DFT results

[r2SCAN+SOC] rhombohedral CsICl6 [R-3m, rhombohedral]: calculated min. direct gap = 2.199 eV
[HSEsol] tetragonal ordered In0.2Al0.8P0.2Sb0.8 [I-4, tetragonal], (100) surface plane, thickness t = 9.6 Å: calculated min. direct gap = 0.990 eV
[DFT-HSE06] tetragonal Ag2AlBO4 [I-4, tetragonal]: calculated min. direct gap = 2.866 eV
[r2SCAN+SOC] orthorhombic BiGaO3 [Pcca, orthorhombic]: calculated min. direct gap = 2.288 eV